MoGeO2 (11-20) surface (space group R-3m, #166), t_film = 4.2 Å by vdW-DF2 -> electron work function 4.17 eV
CuClI (100) surface (space group P-1, #2), t_film = 12.1 Å by PBEsol -> electron work function 6.09 eV
MgRh3In2 intermetallic (space group P-3m1, #164), (11-20) slab, t_film = 8.9 Å by PBEsol -> electron work function 4.49 eV
LaIr2Al3 intermetallic (space group Cmcm, #63), (110) slab, t_film = 18.5 Å by r2SCAN -> electron work function 3.28 eV
LiUN2 (space group I41/amd), (001) surface, 16.5 Å film by PBEsol+D3(BJ) -> electron work function 1.84 eV
La2PtAs (lanthanum platinum arsenide) (space group Cmcm, #63), (010) slab, t_film = 11.8 Å by r2SCAN -> electron work function 3.42 eV
ZrCuSn (space group P-6m2), (11-20) surface, 6.6 Å film by r2SCAN -> electron work function 4.23 eV
ScCr2Te4 (space group C2/m), (001) surface, 18.4 Å film by LDA -> electron work function 5.07 eV